| Crystal | Space group | System | Functional | Result | lab value |
|---|---|---|---|---|---|
| AlCu | R-3m | (11-20) facet, 8.2 Å film | LDA | mean density of states in a window of roughly ±0.2 eV centred on E_F 0.478 states/eV per atom | - |
| ceria (CeO2) | Fm-3m | - | PBEsol | low-frequency dielectric constant 28.3 | static permittivity 26 (cubic) |
| NbSi6W2 | C2/m | - | PET-OMAD-S (machine-learned potential) | isotropic shear modulus μ (Hill approximation) 148.3 GPa; VRH Young's modulus 355.2 GPa | - |
| wurtzite InSb | - | (11-20) facet, 9.4 Å film | PBE | surface formation energy 0.30 J/m² | - |